- Ag substituting for Ti at the (011) twin boundary in C54 TiSi2, 0.88 solute atoms per nm², with a the shortest axis and c the longest: RPBE (remark: not checked against measurements) segregation energy at the most favorable site relative to the corresponding bulk TiSi$_2$ site, negative if segregating -0.49 eV